DFT results

| Compound | Space group | System | Method | Surface energy [J/m2] |
|---|---|---|---|---|
| VO(AsO₄) (vanadyl arsenate) | Cc | (111) slab | r2SCAN+rVV10 | 0.86 |
| TaTc24Sn4 | I-43m | (211) surface | r2SCAN | 2.51 |
| Ba₃Ir₂O₇ | I4/mmm | (001) slab | r2SCAN | 0.45 |
| WAl3 | C2/m | (20-3) surface | r2SCAN | 2.00 |
| CaZr3ON3 | Pm-3m | (100) surface | r2SCAN | 1.16 |
| AgCu₂NbTe₄ | P-42m | (102) slab | r2SCAN+rVV10 | 0.65 |
| Cu₃Ta₇O₁₉ | P6₃/m | (0001) slab | r2SCAN | 1.51 |
| RbBaScMoO₆ | F-43m | (100) slab | r2SCAN | 0.99 |
| (NH₄)₄KMgZn₆In₂F₂₁ | P1 | (01-2) slab | r2SCAN | 0.46 |
| Ir₃In₆Te | Fmm2 | (010) slab | r2SCAN | 1.08 |
| Tl4SiCS6 | P-1 | (-111) surface | r2SCAN+rVV10 | 0.25 |
| TlBa4InTa2O12 | R-3 | (10-11) surface | r2SCAN | 1.17 |